First-principles data

Crystal, Case, Functional, Remark, Mo 3d5/2 XPS peak position on a Fermi-referenced binding-energy scale calibrated with one measured line [eV], ΔE_B(Mo 3d5/2) relative to the substrate line [eV]
clean Mo(110), "surface Mo atom (bonded to H and 10 Mo, and to Ga of the adsorbate; 0.1 Å above the adsorbate-free surface's top heavy atom) beside intact adsorbed GaEt3, surface concentration Γ = 0.89 nm⁻²", RPBE ΔSCF on r2SCAN+rVV10 geometries, "its lab check passed, but had no case like this; at best metastable, as a reacted form is lower", 227.77, -0.13